monoclinic BiSbTe3 (#10), Bi-site Al, an ordered alloy by r2SCAN+rVV10 -> distance from the Al atom to its nearest neighbour, Te (charge 0) 2.80 Å, displacement of the Al atom from the lattice site (charge 0) 0.20 Å